First-principles data

Calculations on Ag2Cu (P4/nmm) with r2SCAN yield a cell length a of 2.872 Å and a length of lattice vector c of 11.16 Å.

Calculations on La8As4SbP3 (I4/mmm) with PET-MAD-S 1.6 (machine-learned potential) yield a compression modulus of 60 GPa.

Calculations on Fe3Ge2 (R-3m) with r2SCAN yield a computed energy band gap of 0.0 eV.

Calculations on the (100) surface of NbTe4 (P4/mcc) (19.5 Å film) with HSE06 yield a computed energy band gap of 0.0 eV. In the lab, bulk NbTe4 (P4/mcc) shows a band gap of 0 eV (metallic, no gap).

Calculations on Be substituting for Zn in wurtzite ZnSe (P63mc) (1 of 24 replaced) with HSE06 yield a computed maximum bandgap in the neighbourhood of the Fermi energy of 2.543 eV and a computed E_gap (HOMO-LUMO) of 2.543 eV. When undoped ZnSe (wurtzite, P63mc) is measured, the band gap is 2.8 eV (300 K, direct).

Calculations on Ag substituting for Nb in NbS (P-3m1) (1 of 18 replaced) with r2SCAN yield a near-Fermi-level density of states (DOS, window half-width ≈ 0.4 eV) of 0.542 states/eV per atom.

Calculations on a neutral U vacancy in Ba2CaUO6 (P21/c) (40-atom cell) with PBEsol yield a computed maximum bandgap in the neighbourhood of the Fermi energy of 1.416 eV and a computed E_gap (HOMO-LUMO) of 0.254 eV.

With LDA, we obtain for La2YNi2B2N3(100) surface (I4/mmm) (thickness t = 7.3 Å) a near-Fermi-level density of states (DOS, window half-width ≈ 0.2 eV) of 0.476 states/eV per atom.